Computed values

Q: What does optB88-vdW give for CdDyCsSe3 [Cmcm] (remark: 4f levels left out)?
A: The theoretical bandgap is 2.0 eV.
When CdDyCsSe3 (Cmcm) is measured, the band gap is 2.51 eV (single crystal, (001) face).